First-principles data

Task: estimate the hybrid DFT (HSE06) result for Au substituting for Si at the Σ19 (331)[1-10] symmetric tilt grain boundary in diamond-cubic Si (charge 0, one solute atom per 0.97 nm²) (remark: not checked against measurements).
Answer: impurity segregation energy from substitutional solution in bulk silicon, energetically most favourable site (negative if bound) -0.68 eV